Computed values

r2SCAN+D3(BJ) gives Sr2P (R-3m) a calculated VBM–CBM gap of 0.00 eV.

SCAN gives Bi1 Br2 La1 O2 (P4mm) (at the lattice parameters of LaBiO2Cl2) a calculated VBM–CBM gap of 2.60 eV.

LDA+SOC predicts that MnCu (P4/mmm) has a calculated VBM–CBM gap of 0.00 eV.

DFT-HSE06 predicts that C1 Si3 Ta8 (P-3m1) has a calculated VBM–CBM gap of 0.00 eV.

DD-r2SCANH gives RbK4AgO2Te (P4/mmm) a calculated VBM–CBM gap of 3.72 eV.

GW (G0W0@PBEsol) gives monoclinic VBiO4 (C2/c) a calculated VBM–CBM gap of 3.69 eV.

HISS predicts that ordered AgCl0.75Br0.25 (I-42m) (uniaxial [001] strain of +0.75%) has a calculated VBM–CBM gap of 3.23 eV.

LC-ωPBE predicts that tin bismuth fluoride (SnBiF5) (C2/c) has a calculated VBM–CBM gap of 8.92 eV.

PBEsol+DMFT gives V2Pt3Zn (P4/mmm) (+0.75% uniaxial strain along [001]) a calculated VBM–CBM gap of 0.00 eV.

DFT-HSE06 gives the Ba-Mg-Au compound Ba2MgAu (P3m1) a calculated VBM–CBM gap of 0.00 eV.

r2SCAN+D3(BJ) predicts that AgI (Cmme) (remark: doubtful: it relaxed to a cell whose proportions differ from the given one's by over 8%) has a calculated VBM–CBM gap of 2.47 eV. In the lab, AgI (phase not stated) shows a band gap of 2.8 eV (direct).

DFT-r2SCAN predicts that Al4 As3 In2 P3 (P3m1) has a calculated VBM–CBM gap of 1.69 eV.